Calculated properties

rSCAN gives fluorite silicon(IV) oxide a relative energy vs. the Ima2 polymorph of 1323 meV atom⁻¹.